r2SCAN+rVV10 run on tantalum dioxyfluoride in P4/mmm, (101) surface plane finished: ionisation energy = 8.06 eV
PBEsol run on Si: the Si(001) surface with 1 C, 1 O and 2 H added, and 1 Si removed, structure c5f004 finished: energy difference ΔE with respect to the starting configuration = 0.13 eV
r²SCAN run on AgRhBa2 in Amm2, (001) surface plane finished: surface energy per unit area = 0.30 J/m^2
r²SCAN run on AgPtBa2 in Pmn21, (011) surface plane finished: surface energy per unit area = 0.50 J/m^2